formula & symmetry & system & functional & remark & result \\
\hline
non-crystalline In–Ga–Zn oxide with [In]:[Ga]:[Zn] = 5:1:6 & - & O atom (bonded to 2 In and 2 Zn at 2.02 to 2.23 Å), undefected host, quenched structure no. 5 & HSE06 on r2SCAN geometries & such values missed their lab check; a learned potential made the glass & ¹⁷O quadrupolar coupling constant C_Q 3.08 MHz \\
reaction Hf(NH)F* + H* → Hf(NH)* + HF* on the Hf/N-terminated HfN(100) surface & - & - & harmonic transition-state theory on rev-vdW-DF2 & this method missed its lab check on barriers; freeing the products takes more than this barrier; the path's real top is probably higher; a lower minimum lies just before the saddle; only an estimate, as no saddle converged; a reactant or product has no intact minimum & log10 of the forward rate constant in s⁻¹ at 200 °C, per site at unit coverages -17.9; log10 of the forward rate constant in s⁻¹ at 300 °C, per site at unit coverages -12.5; log10 of the forward rate constant in s⁻¹ at 400 °C, per site at unit coverages -8.6 \\
amorphous-phase Sc₂O₃ & - & reaction Sc-O + HF → Sc-F + H-O of one molecule with one Sc-O bond, bond length 2.11 Å, site chosen for a low product, attacked atom Sc (6 O), leaving atom O (4 Sc, at 101°, 104° and 113° to the bond) & r2SCAN+rVV10 & a learned potential made the glass; other bonds change too; the molecule falls apart with no barrier; the attacked bond doesn't fully break & ZPE(products) − ZPE(free reactant molecule) − ZPE(empty glass) 0.07 eV \\
(0001)-oriented wurtzite Al₀.₆₇Sc₀.₃₃N between shorted (001)-oriented gold electrodes & - & 8 cation monolayers, alloy ordered with zigzag chains of the minor cation, misfit taken up by straining the fcc Au, atomically abrupt interfaces, no domain walls, numbering starts at the interface with negative polarization charge & r2SCAN+rVV10 & not checked against measurements & layer-resolved out-of-plane cation–anion polar shift (cation layer 7) 0.47 Å; layer-resolved out-of-plane cation–anion polar shift (cation layer 8) 0.52 Å \\
CSi & P6₃mc & primary C recoil, polytype 4H, site: one of the inequivalent positions, coordination: 4 Si, cell: 192 atoms at 0 K, recoil direction: [0.45 0.55 -1 0.12], angle to bonded-neighbor direction: 26°, impact parameter: 0.8 Å to C lying 3.0 Å ahead & r2SCAN molecular dynamics & not checked against measurements; from the kinematics of one head-on collision with a free atom & kinematic threshold energy E_th of incident H ions for any lasting lattice damage 172 eV; kinematic threshold energy E_th of incident He ions for any lasting lattice damage 65.5 eV; kinematic threshold energy E_th of incident B ions for any lasting lattice damage 49.2 eV; kinematic threshold energy E_th of incident F ions for any lasting lattice damage 51.7 eV; kinematic threshold energy E_th of incident Ar ions for any lasting lattice damage 69.1 eV; kinematic threshold energy E_th of incident As ions for any lasting lattice damage 103 eV \\
HfO₄Zr & Pc & substitutional silicon on the hafnium site paired with substitutional tungsten on the hafnium site (Si_{Hf}–W_{Hf}), polar orthorhombic phase, Hf and Zr in alternate (001) planes, charge +1, spin 1/2, about C1 symmetry, nucleus: Zr with 7 O at 2.05 to 2.26 Å, 3.38 Å from the atom with the most spin & HSE06 hybrid DFT & hardly checked against measurements for such a metal; the isotropic part is numerically unsure by about 3 MHz; the isotropic part lacks core polarization & a_iso(⁹¹Zr) -19.2 MHz \\
transition state of fluorine in-diffusion at the (110) surface of tungsten & - & adsorbed fluorine at 10.5 atoms per nm² (6 per cell), only the most loosely bound atom going subsurface, between its most favorable sites on the surface and at most 2.15 Å below it & rev-vdW-DF2 & the saddle leads to a state with another adatom moved & magnitude of the largest host-atom displacement from all F in the simulation cell 0.77 Å; energy cost of the host-lattice distortion caused by all F atoms in the cell together 3.53 eV \\
gas-phase dissociation SiF3(iPr-amd)⁻ → SiF3⁻ + iPr-amd & - & iPr-amd: N,N'-diisopropylacetamidinato & ωB97M-V//ωB97X-D3(BJ) & not checked against measurements; the ion is at best metastable; a dipole-bound anion wouldn't show in this basis & 0 K dissociation energy 2.26 eV \\
gas-phase dissociation BMe2(acac)⁻ → BMe2⁻ + acac & - & acac: acetylacetonato & ωB97M-V//ωB97X-D3(BJ) & not checked against measurements & 0 K dissociation energy 6.16 eV \\
LaF3(0001) & - & ligand transfer F* + SiCl3(CH3) → Cl* + SiFCl2(CH3), which hands Cl to a top La atom (originally bonded to 9 F), 1.33 nm² cell & ωB97M-V//r2SCAN+rVV10 & not checked against measurements; other bonds change too & adsorption energy before reaction (negative if bound) -0.67 eV; ΔE_r from isolated reactants to desorbed products -0.66 eV; energy change from the separated reactants to the products as adsorbed, desorption not included -1.40 eV; E_des(product) 0.74 eV \\
beta-Si3N4 & P63/m & Ge on Si's site next to interstitial H, net spin 1 μB at charge 0 and 0 μB at charge -1 & HISS & it has rearranged away from the named sites; one charge is never the lowest (negative U); such values missed their lab check & vertical emission energy for recombination of a conduction band electron with the defect in charge state 0 2.41 eV; vertical optical ionization energy, electron to the conduction band, initial charge state -1 4.83 eV; vertical optical emission energy, defect to valence band, charge -1 before capture 1.80 eV; vertical photoionisation energy for hole release from charge state 0 4.21 eV \\
PtClF(CO)₂ + HF → PtF₂(CO)₂ + HCl (gas-phase protonolysis) & - & - & transition-state theory with Eckart tunneling on ωB97M-V//ωB97X-D3(BJ) & this method missed its lab check on rates & log10 of the ratio of reaction rate to collision rate at 100 °C in the high-pressure limit -15.8; log10 of the ratio of reaction rate to collision rate at 200 °C in the high-pressure limit -13.4; log10 of the ratio of reaction rate to collision rate at 300 °C in the high-pressure limit -11.8; log10 of the ratio of reaction rate to collision rate at 400 °C in the high-pressure limit -10.6 \\